At the SOGGA level, the thallium triiodide(010) surface (Pnma) (15.5-Å-thick slab) (remark: doubtful: it includes the strain energy of another functional's geometry) shows an E_surf of 0.07 J/m².
According to PET-OMat-S (machine-learned potential), the Co3 Zn1(112̄0) surface (P6̄m2) (6.3-Å-thick slab) has an E_surf of 1.99 J/m².
According to r2SCAN, the Ga3 Ge2 Ni1 Sc3(101̄0) surface (P6̄2m) (17.2-Å-thick slab) has an E_surf of 1.02 J/m².
At the HSE06 level, the Au1 Cu1 Ge2 La1(100) surface (I4̄m2) (10.7-Å-thick slab) (remark: doubtful: it includes the strain energy of another functional's geometry) shows an E_surf of 1.27 J/m².
According to PBEsol, the antimony oxysulfide(100) surface (Cmc2₁) (7.7-Å-thick slab) has an E_surf of 0.30 J/m².
At the HSE06 level, the Cd1 Mg1 S1 Se1(110) surface (P4/mmm) (10.9-Å-thick slab) shows an E_surf of 0.22 J/m².
According to PBEsol, the Ti₂InN MAX phase(112̄0) surface (4.6-Å-thick slab) has an E_surf of 1.99 J/m².
At the PET-OMat-S (machine-learned potential) level, the (110) surface of LaYNiCu (Amm2) (8.5 Å film) shows an E_surf of 0.79 J/m².